Computed values

As2 Ca2 Mn2 N1 (#139) by r2SCAN → d ln M/d ln V 0.31, incompressibility K 74.3 GPa